Calculated properties

GeMn2O4 (Pbam), (010) surface plane, 4.6 Å film by PBEsol (remark: not the ground state) => surface energy 0.96 J/m2
Br6K2Os (C2/m), (110) surface plane, 5.9 Å film by r2SCAN => surface energy 0.08 J/m2
Ca3CuRh (Pmmn) by PET-OMat-S (machine-learned potential) => shear modulus (Hill average) 19.75 GPa, Young's modulus (Hill average) 50.23 GPa, Poisson's ratio (Hill average) 0.272, longitudinal speed of sound in a polycrystal 4.108 km/s, transverse speed of sound in a polycrystal 2.299 km/s, elastic Debye temperature 258.9 K
RbSTl (C2/m), (110) surface plane, 8.4 Å film by HISS => calculated smallest direct gap 1.928 eV
Bi2Te3, neutral Bi vacancy (5-fold site) in a sheet, 30-atom cell, Bi-rich by PBEsol => formation energy 1.79 eV
N2ScY (C2), neutral vacant scandium site (site 3 of 3), 36-atom cell by EV93 (remark: doubtful: the moment doesn't fit the electron count, so bands are partly filled on this k-mesh) => net spin moment of the cell 1.632 μB, largest spin moment on one atom 0.204 μB
Ni3O4 (I41/amd), boron atom occupying an oxygen lattice site, 1 in 16 by PBEsol (remark: doubtful: a label or description may not fit the structure that was computed) => mean distance from the doped site to its 4 nearest neighbours 1.612 Å
SrPd4Ag (F-43m), neutral Pd vacancy, 24-atom cell, from the pure elements by PBEsol => formation energy 1.50 eV
HfMnO4 (P2/c), (010) surface plane, 5.1 Å film by HSE06 (remark: not the ground state) => surface energy 0.95 J/m2
Ba2LaO6Ru (P-1), bromine atom occupying a ruthenium lattice site, 1 in 4 by r²SCAN+rVV10 (remark: not the ground state) => net spin moment of the cell 9 μB, largest spin moment on one atom 1.817 μB
Bi2CaLi2Na2 (R-3m) by r²SCAN+SOC => calculated widest gap near the Fermi level 0.399 eV, calculated gap between filled and empty levels 0.399 eV
W5Mo (C2/m), (100) surface, 9.5 Å film by EAM (force field) => surface energy 3.08 J/m2